Computed values

Fr$_{2}$RbTlBr$_{6}$ (space group Fm$\bar{3}$m)
functional: r2SCAN+rVV10
average Bader volume of Fr: 49.9 Å^3
average Bader volume of Rb: 25.4 Å^3
average Bader volume of Tl: 18.7 Å^3
average Bader volume of Br: 43.5 Å^3

V6NiRh5 (space group Immm)
functional: r²SCAN
average Bader volume of V: 9.9 Å^3
average Bader volume of Ni: 13.0 Å^3
average Bader volume of Rh: 17.2 Å^3

Cu3VSe4 (space group P-43m)
functional: r²SCAN
average Bader volume of Cu: 14.5 Å^3
average Bader volume of V: 10.1 Å^3
average Bader volume of Se: 30.1 Å^3

TlCaTiBr$_{6}$ (space group C2/c)
functional: r2SCAN+U+rVV10
average Bader volume of Tl: 32.5 Å^3
average Bader volume of Ca: 13.7 Å^3
average Bader volume of Ti: 10.5 Å^3
average Bader volume of Br: 39.8 Å^3